Computed values

When an ordered monolayer of the thiol C11H24OS (R-SH → RS* + ½ H2, R = 11-hydroxyundecyl) on bare (110)-oriented RuAl surface (3.99 molecules per nm², 1 per cell) is calculated with rev-vdW-DF2 (remark: this kind of calculation missed its lab check; r2SCAN+rVV10's magnetism here may be an artefact), the molecular layer thickness, taken as the vertical distance from the uncoated surface's top atom to the layer's top atom, H not counted is 12.5 Å.

We ran r²SCAN on Li(Ga)–Sc(Ga) in wurtzite GaN (P6_3mc) (charge -2, Cs symmetry, local vibrational mode: the highest of 9, mostly of atoms other than the defect's Li) (remark: may lie within the host's longitudinal optical band) and found that its squared amplitude of the normalised mass-weighted eigenvector on one N atom at a distance of 2.03 Å from the defect Li is 0.24, its KE(N)/KE(mode) for N at 2.01 Å from defect Li (higher ratio of 2 such atoms) is 0.22, its fraction of the mode's kinetic energy on an N atom 2.01 Å from the defect's Li (smaller fraction of 2 such atoms) is 0.18 and its kinetic energy fraction of the mode localized on a Sc atom near the defect is 0.03.

We ran HSE06 on r2SCAN geometries on a Zn atom (bonded to 4 O; 2.82 Å from the defect) at interstitial H (charge -1; as H on metal; nearest metals Zn at 1.7 Å, Zn at 1.7 Å, Zn at 2.8 Å, Zn at 3.1 Å and Ga at 3.2 Å) in amorphous GaZnO_x (Ga/Zn = 1/1) (remark: such values missed their lab check; a learned potential made the glass; usually not the lowest form at this charge) and found that its zinc-67 quadrupolar coupling C_Q is -22.1 MHz.

When the reaction PtCl2(CO)2* → PtCl2(CO)* + CO* on Si-terminated PtSi(011) (axes b < a < c) precovered with 3.8 N(CH3)2 per nm² (1.58 nm² cell) is calculated with harmonic transition-state theory on optB88-vdW//rev-vdW-DF2 (remark: the same calculation in rev-vdW-DF2 missed its lab check on clean surfaces' barriers; an adsorbed state may be short-lived; it may split as it lands; DFT didn't follow the whole path; may be too fast, as any rise to the separated fragments isn't counted), the log10(k_1/s⁻¹), forward step, T = 200 °C is 9.8, the log10(k_1/s⁻¹), forward step, T = 300 °C is 10.5 and the log10(k_1/s⁻¹), forward step, T = 400 °C is 11.0.